Computed values

When Ba3SrTaNbO9 (P3m1, #156) is calculated with G0W0+BSE, the binding energy of the lowest zero-momentum exciton is 0.785 eV, the energy of the first bright exciton is 4.851 eV and the BSE refractive index at 589 nm is 2.096.
When CaTiAs2O8 (P-3, #147) is calculated with HSE06+BSE, the binding energy of the lowest zero-momentum exciton is 0.805 eV, the reflectivity at 589 nm is 12.77 % and the 589 nm refractive index is 2.112.
We ran HSE06+BSE on SrPbW2O8 (I-4, #82) (using the BaSrW2O8 cell parameters) and found that its binding energy of the lowest zero-momentum exciton is 1.177 eV, its energy of the first bright exciton is 4.251 eV and its BSE refractive index at 589 nm is 2.160.
When ZnSnF6 (R-3) is calculated with HSE06+BSE, the binding energy of the lowest zero-momentum exciton is 1.384 eV and the BSE refractive index at 589 nm is 1.514.
When Sr2TeSe2 (I4/mmm, #139) is calculated with HSE06+BSE, the binding energy of the lowest zero-momentum exciton is 0.332 eV.
We ran HSE06+BSE on Rb2SnH5F (I4mm, #107) and found that its binding energy of the lowest zero-momentum exciton is 0.866 eV.
We ran HSE06+BSE on orthorhombic perovskite BTO and found that its binding energy of the lowest zero-momentum exciton is 0.458 eV, its energy of the first bright exciton is 3.915 eV and its BSE refractive index at 589 nm is 2.377. When BaTiO3 (Amm2) is measured, the refractive index is 2.395 (orthorhombic, at 589 nm, least principal value).
When KrF3 (P21/c, #14) is calculated with G0W0+BSE, the binding energy of the lowest zero-momentum exciton is 3.815 eV and the energy of the first bright exciton is 4.872 eV.
When fergusonite lutetium niobate ([010] axis strained uniaxially by -2%) is calculated with HSE06+BSE (remark: doubtful), the binding energy of the lowest zero-momentum exciton is 0.846 eV, the energy of the first bright exciton is 4.943 eV and the BSE refractive index at 589 nm is 2.250.
We ran HSE06+BSE on CmCl3 (P63/m, #176) ([11-20], [1-100] shear strain component = +2.4%) (remark: doubtful) and found that its binding energy of the lowest zero-momentum exciton is 1.012 eV, its energy of the first bright exciton is 4.856 eV and its BSE refractive index at 589 nm is 2.018.
We ran HSE06+BSE on NaScAg2Cl6 (R3) (at 3 GPa) and found that its binding energy of the lowest zero-momentum exciton is 1.162 eV, its energy of the first bright exciton is 3.439 eV and its BSE refractive index at 589 nm is 2.005.
We ran HSE06+BSE on NCl (P-1, #2) and found that its binding energy of the lowest zero-momentum exciton is 3.732 eV and its energy of the first bright exciton is 3.485 eV.
We ran HSE06+BSE on C6F4Br2 (P21/c, #14) and found that its binding energy of the lowest zero-momentum exciton is 1.573 eV and its BSE refractive index at 589 nm is 1.862.
When C3BrN (P21/m, #11) (at 2 gigapascals) is calculated with HSE06+BSE, the binding energy of the lowest zero-momentum exciton is 1.950 eV and the BSE refractive index at 589 nm is 2.130.
We ran G0W0+BSE on delafossite YCuO2 (R-3m, #166) and found that its binding energy of the lowest zero-momentum exciton is 0.934 eV, its energy of the first bright exciton is 3.296 eV and its BSE refractive index at 589 nm is 2.413.
When krypton (Im-3m, #229) (at 2 gigapascals) is calculated with HSE06+BSE, the binding energy of the lowest zero-momentum exciton is 1.227 eV, the energy of the first bright exciton is 7.607 eV and the BSE refractive index at 589 nm is 1.622. Experiment gives Kr (solid, Fm-3m) at ambient pressure an exciton binding energy of 1.5 eV (single crystal, n=1 Frenkel exciton) and a refractive index of 1.367 (at 589 nm, 67 K).